Compound & Theory & Remark & Result \\
\hline
Pmn21 WTe2(001) on R3m InSe(0001) & r²SCAN+rVV10 with HSE06 band edges & this method failed a lab check: a barrier's change between two metals on one substrate & Φ$_{Bn}$ 0.152 eV; Φ$_{Bp}$ 0.972 eV \\
molybdenum trioxide (100) covered by gold(111) & r²SCAN+rVV10 with HSE06 band edges & - & Φ$_{Bn}$ 0.411 eV \\